Simulation summary

At the PET-MAD-S 1.6 (machine-learned potential) level, a neutral As-on-Al antisite defect in rock-salt aluminum arsenide (54-atom host supercell, Al-rich regime) shows a formation energy of 1.6 eV. At the PBE+rVV10L level, V substituting for Ta in TiWTaC3 in I4mm (1 in 5) (remark: doubtful: it includes the strain energy of another functional's geometry) shows a substitution energy of 0.4 eV. At the DFT-PBE level, a (001)-oriented Cu₃Al surface in Pmmn, No. 59 (9.1 Å thick) shows a density of states within about 0.2 eV of the Fermi level of 0.334 states/eV per atom. At the DFT-PBE level, MnCo₂ZnF₈ in Pm, No. 6 shows a volume of 12 Å³ per atom. At the MACE-MPA-0 (machine-learned potential) level, Ni₃Al₅ in P4/mmm, No. 123 shows a formation energy of -0.4 eV per atom. At the DFT-r2SCAN level, Cl substituting for O (next to 4 Ti) in Hf3Ti3N4O6 in Amm2 (16.7% Cl) shows a net spin moment of the cell of 1 μB. According to DFT (LDA), ordered Sn₀.₅Ge₀.₅ in Pmma, No. 51 has a volume of 27 Å³ per atom. At the DFT (LDA) level, the neutral Nb vacancy in ordered LiTa₀.₅Nb₀.₅O₃ in R3, No. 146 (40-atom supercell, referenced to the pure elements) shows a formation energy of 18.9 eV. At the DFT-PBE level, an As-for-Si substitution in Li₁₅Si₄ in I4̄3d, No. 220 (1 out of 8) (remark: doubtful) shows a density of states within about 0.4 eV of the Fermi level of 0.187 states/eV per atom. At the PBE+D3 level, a (112̄0)-oriented InGaAlP₃ surface in P3m1, No. 156 (5.9 Å thick) (remark: doubtful: it includes the strain energy of another functional's geometry) shows a surface energy of 0.9 J/m². According to DFT-PBEsol, a Ge-for-Al substitution in CuAlSi₂O₆ in C2/c, No. 15 (1 out of 4) has a substitution energy of 5.6 eV. At the DFT-PBEsol level, In₂SiGeO₇ in Cm, No. 8 shows an energy of mixing from In2Ge2O7 and In2Si2O7 in the C2/m structure of 3.88 meV/atom. At the PBE+D3(BJ) level, an atomically thin sheet of Hf₂ZrSe₆ in C2/m, No. 12 (layer count 1) shows an ionization energy of 5.5 eV. At the HSE06@PBE level, a (100)-oriented R-niobium pentoxide surface (6.4 Å thick) shows an ionization energy of 7.0 eV. As measured, Nb2O5 (phase not stated) has an ionisation energy of 7.79 eV. At the DFT-HSE06 level, a sheet of SnSSe in P3m1 (2 layers) shows an electron affinity of 4.9 eV. At the r²SCAN0 level, ordered W₀.₅Mo₀.₅O₃ in Pmn2₁, No. 31 shows a computed band gap of 3.4 eV. According to DFT (LDA), the neutral Se vacancy (site 1 of 4) in ordered W₀.₂₅Mo₀.₇₅SSe in P3m1, No. 156 (36-atom supercell, referenced to the pure elements) (remark: doubtful: it includes the strain energy of another functional's geometry) has a formation energy of 2.9 eV. At the DFT (LDA) level, a (112̄0)-oriented ordered HgS₀.₂Se₀.₈ surface in R3m, No. 160 (6.5 Å thick) shows an ionization energy of 5.5 eV. At the PET-MAD-S 1.6 (machine-learned potential) level, a (101̄0)-oriented HfTa₂C₃ surface in P3̄m1, No. 164 (5.5 Å thick) shows a surface energy of 4.0 J/m². At the DFT-PBEsol level, a (100)-oriented Ag₂NiSn surface in Pmn2₁, No. 31 (9.1 Å thick) shows a density of states within about 0.2 eV of the Fermi level of 0.534 states/eV per atom. According to MACE-MPA-0 (machine-learned potential), pyrochlore La2Hf2O7 in Fd-3m has a volume of 14 Å³ per atom. At the rev-vdW-DF2 level, the neutral W vacancy (site 2 of 2) in ordered W₀.₇₅Mo₀.₂₅Te₂ in P6̄m2, No. 187 (36-atom supercell, referenced to the pure elements) shows a formation energy of 2.8 eV. According to PBE+D3(BJ), an atomically thin sheet of ZrPI in P3m1, No. 156 (4-layer-thick film) (remark: doubtful) has a work function of 6.4 eV. At the DFT-r2SCAN level, a (112̄0)-oriented NbMoN₂ surface in P6̄m2, No. 187 (5.8 Å thick) shows a work function of 4.3 eV. According to PET-OMAD-S+D3(BJ) (machine-learned potential), HfSiC2 in P3m1 has a volume of 13 Å³ per atom. According to DFT-HSE06, a P-for-Ge substitution in zinc-blende germanium carbide (1 out of 16) (remark: doubtful) has a net spin moment of the cell of 0.250 μB and a largest spin moment on one atom of 0.010 μB. At the DFT-PBE level, a S-for-N substitution (next to 2 Ge and 1 Si) in GeSiN₂O in P2₁, No. 4 (8.33% S substitution) shows a net spin moment of the cell of 1 μB and a largest spin moment on one atom of 0.617 μB. At the DFT-PBEsol level, the neutral C vacancy in ZrHfCN in P4/mmm, No. 123 (cell size N_atoms = 32) shows a density of states within about 0.4 eV of the Fermi level of 0.249 states/eV per atom. According to DFT-PBEsol, a (100) slab of titanium dioxide (about 9 Å thick, with selenium in place of the outermost oxygen) (remark: doubtful) has a density of states within about 0.2 eV of the Fermi level of 0.336 states/eV per atom. According to PBE+D3(BJ), a sheet of Mn4Se3Te in Amm2 (2 layers) (remark: doubtful) has a work function of 4.2 eV. At the DFT-PBEsol level, a (111) slab of iron (about 12 Å thick, with manganese in place of the outermost iron) shows a work function of 4.0 eV. According to DFT-r2SCAN, the neutral Al vacancy in ordered Ga₀.₇₅Al₀.₂₅As in I222, No. 23 ((100)-oriented, in-plane biaxial strain of +0.5%, supercell size 32 atoms) has a computed widest gap near the Fermi level of 0.962 eV and a computed gap between filled and empty levels of 0.000 eV. As measured, Ga0.75Al0.25As (alloy, F-43m) has a band gap of 1.81 eV (film, 300 K, direct, reflectivity).